Simulation summary

Task: estimate the r2SCAN result for ordered LiMgIn$_{0.5}$Ga$_{0.5}$O$_{3}$ (space group C2).
Answer: heat of formation -2.3 eV per atom

Q: What does RPA@r2SCAN give for Mo$_{2}$N$_{3}$Ta (space group R32)?
A: The heat of formation is -0.6 eV per atom.

Task: estimate the vdW-DF2 result for LiZn2GaSe4 (space group I-42m).
Answer: heat of formation -0.9 eV per atom

Q: What does PBEsol give for BaCl$_{5}$La (space group C2/c)?
A: The heat of formation is -2.6 eV per atom.

Q: What does r2SCAN+D3(BJ) give for Br$_{4}$Cu$_{2}$I$_{2}$Te (space group P$\bar{1}$)?
A: The heat of formation is -0.5 eV per atom.

Task: estimate the r2SCAN-L result for CaMg$_{6}$Sc (space group P$\bar{6}$m2).
Answer: heat of formation 0.0 eV per atom

Task: estimate the r2SCAN+D3(BJ) result for I$_{6}$KLaTl$_{2}$ (space group R3) (remark: doubtful: it includes the strain energy of another functional's geometry).
Answer: heat of formation -1.5 eV per atom

Task: estimate the r2SCAN result for Li2HgGeS2Te2 (space group Fmm2).
Answer: heat of formation -0.7 eV per atom